Computed values

[r2SCAN ΔSCF on r2SCAN+rVV10 geometries] am-HfO2 with a surface OH concentration of 6.7 per nm², surface Hf atom (bonded to 6 O, and to O of the adsorbate; 3.2 Å below the adsorbate-free surface's top heavy atom) beside intact adsorbed tBuCOOH, areal coverage of 0.84 per square nanometer (remark: its lab check passed, but had no case like this; one small patch, and a learned potential made the glass; its calibration, in a metal, may not carry over; at best metastable, as a reacted form is lower; less sure for a transition metal in a compound): hafnium 4f7/2 ionisation energy referred to the adsorbate-free surface's vacuum level after calibration against a single measured line = 20.86 eV